{"compound": "La6PtAs2S3", "space_group": "C2/m", "method": "r2SCAN+rVV10", "mean atomic volume [A^3/atom]": 27.1}
{"compound": "Mg3CdPo4", "space_group": "P-43m", "method": "r2SCAN+rVV10", "mean atomic volume [A^3/atom]": 36.7}
{"compound": "BaSrPdPt", "space_group": "Amm2", "method": "DFT (r2SCAN)", "mean atomic volume [A^3/atom]": 28.3}
{"compound": "cesium mercury antimonide (Cs4HgSb2)", "space_group": "R-3m", "method": "r2SCAN+rVV10", "mean atomic volume [A^3/atom]": 53.4}
{"compound": "intermetallic HfCu2", "space_group": "I4/mmm", "method": "DFT (r2SCAN)", "mean atomic volume [A^3/atom]": 14.8}
{"compound": "strontium chromium ruthenium oxide (Sr6CrRu2O12)", "space_group": "C2/m", "method": "r2SCAN+U", "mean atomic volume [A^3/atom]": 13.6}
{"compound": "intermetallic SrCa2PdPt8", "space_group": "R-3m", "method": "DFT (r2SCAN)", "mean atomic volume [A^3/atom]": 18.6}
{"compound": "potassium sodium thallium chloride (KNa2TlCl4)", "space_group": "P2/m", "method": "r2SCAN+rVV10", "mean atomic volume [A^3/atom]": 26.1}
{"compound": "intermetallic BaSr12Ag6", "space_group": "Im-3", "method": "DFT (r2SCAN)", "mean atomic volume [A^3/atom]": 42.0}
{"compound": "RbUI2Br8", "space_group": "P-1", "method": "r2SCAN+rVV10", "mean atomic volume [A^3/atom]": 37.0}
{"compound": "Zr3RuCu", "space_group": "Cmcm", "method": "DFT (r2SCAN)", "mean atomic volume [A^3/atom]": 18.5}
{"compound": "Sc2Rh5InGe2", "space_group": "P4/mbm", "method": "DFT (r2SCAN)", "mean atomic volume [A^3/atom]": 16.1}
{"compound": "Sc4Pd3Al", "space_group": "P4/mmm", "method": "DFT (r2SCAN)", "mean atomic volume [A^3/atom]": 18.3}
{"compound": "calcium niobium oxide (CaNbO3)", "space_group": "Imma", "method": "DFT (r2SCAN)", "mean atomic volume [A^3/atom]": 12.3}
{"compound": "ruthenium palladium antimonide (RuPdSb6)", "space_group": "C2/m", "method": "r2SCAN+rVV10", "mean atomic volume [A^3/atom]": 25.4}
{"compound": "intermetallic FeRh6Ir", "space_group": "Fm-3m", "method": "DFT (r2SCAN)", "mean atomic volume [A^3/atom]": 13.7}